First-principles data

Q: What does SevenNet-0 (machine-learned potential) give for OSiTi3 (space group Pm-3m)?
A: The Voigt–Reuss–Hill shear modulus is 52.48 GPa, the E_VRH is 135.4 GPa, the stiffness matrix element C11 is 220.1 GPa, the stiffness matrix element C12 is 50.96 GPa, the stiffness matrix element C44 is 37.75 GPa and the VRH Poisson's ratio is 0.290.

Q: What does SevenNet-0 (machine-learned potential) give for IrPt8 (space group I4/mmm)?
A: The Voigt–Reuss–Hill shear modulus is 46.44 GPa, the E_VRH is 131.1 GPa, the stiffness matrix element C11 is 322.9 GPa, the stiffness matrix element C12 is 183.7 GPa, the stiffness matrix element C13 is 233.3 GPa and the stiffness matrix element C33 is 277.5 GPa.